formula, functional, remark, result
hexagonal CdS(11-20) grown on cubic Sc2O3(100), r2SCAN+rVV10, -, work of interfacial separation 1.03 J/m^2; shortest nearest-neighbour distance across the interface 2.10 Å; interface dipole 1.61 eV
"α-Ta(110) grown on cubic ScPt3(111), coincidence cell 4", r2SCAN+rVV10, -, work of interfacial separation 4.92 J/m^2; shortest nearest-neighbour distance across the interface 2.53 Å; ΔΦ (Ta relative to ScPt3) -0.0950 eV
fcc Pt(100) grown on tetragonal BiOBr(001), r2SCAN+rVV10, this method failed a lab check: work of separation, work of interfacial separation 0.687 J/m^2
cubic Mg2Ge(111) grown on tetragonal CaO2(001), r2SCAN+rVV10, -, work of interfacial separation 4.60 J/m^2; shortest nearest-neighbour distance across the interface 1.83 Å; interface dipole 0.469 eV
rock-salt KH(110) grown on orthorhombic CsPbBr3(010), r2SCAN+rVV10, -, work of interfacial separation 0.703 J/m^2; shortest nearest-neighbour distance across the interface 1.98 Å; interface dipole -2.66 eV
orthorhombic ScSi(001) grown on rock-salt LiF(100), r2SCAN+rVV10, this method failed a lab check: work of separation, work of interfacial separation 0.432 J/m^2
tetragonal BiOBr(001) grown on hexagonal MoSe2(0001), r2SCAN+rVV10, -, work of interfacial separation 0.259 J/m^2; shortest nearest-neighbour distance across the interface 3.69 Å; interface dipole -0.0202 eV
"cubic SrO(100) grown on monoclinic Y2MoO6(100), coincidence cell 2", r2SCAN+rVV10, -, work of interfacial separation 0.781 J/m^2; shortest nearest-neighbour distance across the interface 2.19 Å; interface dipole -1.82 eV